DFT results

- 4H-silicon carbide (P63mc), Si self-interstitial, 4H polytype, charge +1, spin 1/2, about C1 symmetry, nucleus: C with 5 Si at 1.84 to 2.05 Å, 2.02 Å from the atom with the most spin: r2SCAN on HSE06 geometries (remark: this charge is never the stable one; probably depends on the cell's size; sensitive to the k-mesh) net spin within the atom's Voronoi cell 0.017 electrons
- w-aluminum nitride, complex of substitutional Si on the Al site and substitutional Ti on the Al site, charge -1, spin 3/2, about C1 symmetry, nucleus: Ti with 4 N at 2.07 to 2.24 Å, part of the defect and with the most spin: PBEsol on HSE06 geometries net spin within the atom's Voronoi cell 1.687 electrons
- diamond cubic Si (Fd-3m), Au on Si's site next to interstitial Na, charge -1, spin 1/2, about C1 symmetry, nucleus: Au with 4 Si at 2.33 to 2.50 Å and 1 Na at 2.57 Å, part of the defect, 2.5 Å from the atom with the most spin: PBEsol on HSE06 geometries net spin within the atom's Voronoi cell 0.155 electrons
- cubic diamond (carbon), substitutional Zr impurity, charge +1, spin 1/2, about Cs symmetry, nucleus: C with 3 C at 1.46 to 1.53 Å and 1 Zr at 1.90 Å, with the most spin, mean of 2 alike: r2SCAN on HSE06 geometries net spin within the atom's Voronoi cell 0.218 electrons
- rutile tin dioxide (P42/mnm), complex of substitutional Ta on the Sn site and substitutional Zn on the Sn site, charge 0, spin 1/2, about Cs symmetry, nucleus: Sn with 6 O at 2.00 to 2.17 Å, 2.17 Å from the atom with the most spin: r2SCAN on HSE06 geometries net spin within the atom's Voronoi cell -0.007 electrons
- hexagonal La2O3 (P-3m1), Zr on La's site next to a vacancy of O, charge +2, spin 1/2, on the O site with 4 La at a mean 2.39 Å, about C3v symmetry, nucleus: La with 6 O at 2.36 to 2.65 Å, with the most spin, mean of 3 alike: r2SCAN on HSE06 geometries net spin within the atom's Voronoi cell 0.197 electrons
- zinc blende gallium arsenide, complex of a Ga-on-As antisite and substitutional S on the As site, charge 0, spin 1/2, about C1 symmetry, nucleus: Ga with 1 Ga at 2.43 Å and 3 As at 2.46 to 2.51 Å, 2.43 Å from the atom with the most spin: r2SCAN on HSE06 geometries (remark: sensitive to the k-mesh) net spin within the atom's Voronoi cell 0.061 electrons
- HfO2 (hafnium oxide) (Pca21), substitutional Zr on the Hf site, charge -1, spin 1/2, about C1 symmetry, nucleus: Hf with 7 O at 2.04 to 2.27 Å, 3.52 Å from the atom with the most spin: r2SCAN on HSE06 geometries (remark: the electron may be partly the host's own) net spin within the atom's Voronoi cell 0.004 electrons
- rutile (titanium dioxide), substitutional Os on the Ti site, charge +2, spin 1, about C2h symmetry, nucleus: Ti with 6 O at 1.84 to 2.09 Å, 3.05 Å from the atom with the most spin, mean of 2 alike: r2SCAN on HSE06 geometries net spin within the atom's Voronoi cell 0.011 electrons
- β-silicon nitride (P63/m), substitutional Cd on the Si site, charge -1, spin 1/2, about Cs symmetry, nucleus: Si with 4 N at 1.72 to 1.73 Å, 1.73 Å from the atom with the most spin, the higher in isotropic coupling's size of 2 such: DD-PBE0 on HSE06 geometries net spin within the atom's Voronoi cell 0.001 electrons
- baddeleyite (zirconia), substitutional Tc on the Zr site, charge 0, spin 3/2, about C1 symmetry, nucleus: Tc with 6 O at 1.94 to 2.16 Å, part of the defect and with the most spin: PBEsol on HSE06 geometries net spin within the atom's Voronoi cell 2.263 electrons
- HfZrO4 (HZO) (Pc), complex of substitutional Sc on the Hf site and substitutional Y on the Zr site, polar orthorhombic phase, Hf and Zr in alternate (001) planes, charge -1, spin 1/2, about C1 symmetry, nucleus: Hf with 7 O at 2.03 to 2.26 Å, 4.55 Å from the atom with the most spin: DD-PBE0 on HSE06 geometries (remark: this charge is never the stable one) net spin within the atom's Voronoi cell 0.002 electrons
- zinc blende SiGe, substitutional Co on the Si site, an ordered alloy, charge -1, spin 1, about Cs symmetry, nucleus: Si with 4 Ge at 2.41 to 2.42 Å, 3.9 Å from the atom with the most spin, mean of 2 alike: DD-PBE0 on HSE06 geometries net spin within the atom's Voronoi cell -0.004 electrons
- diamond-cubic germanium, substitutional Pt impurity, at the measured lattice, charge +1, spin 1/2, about C3v symmetry, nucleus: Ge with 4 Ge at 2.45 Å, 6.14 Å from the atom with the most spin, mean of 3 alike: HSE06 hybrid DFT (remark: sensitive to the k-mesh) net spin within the atom's Voronoi cell 0.025 electrons, s contribution to the site's PAW-sphere spin magnetisation 0.004 electrons, spin-up minus spin-down p occupation in the atom's PAW sphere 0.012 electrons, d-orbital spin population in the atom's PAW sphere 0.001 electrons
- sinoite (disilicon dinitride oxide), complex of substitutional C on the N site and a N-on-O antisite, charge +1, spin 1/2, about C1 symmetry, nucleus: Si with 1 O at 1.62 Å and 3 N at 1.72 to 1.76 Å, 5.57 Å from the atom with the most spin: HSE06 hybrid DFT net spin within the atom's Voronoi cell 0.004 electrons, s contribution to the site's PAW-sphere spin magnetisation 0.001 electrons, spin-up minus spin-down p occupation in the atom's PAW sphere 0.002 electrons, d-orbital spin population in the atom's PAW sphere 0.001 electrons
- cubic Y2O3 (Ia-3), Cu on Y's site, charge -1, spin 1/2, on the Y site with 6 O at a mean 2.28 Å, about C1 symmetry, nucleus: Y with 6 O at 2.24 to 2.33 Å, 3.57 Å from the atom with the most spin: HSE06 hybrid DFT net spin within the atom's Voronoi cell 0.001 electrons, spin-up minus spin-down p occupation in the atom's PAW sphere 0.001 electrons, d-orbital spin population in the atom's PAW sphere 0.001 electrons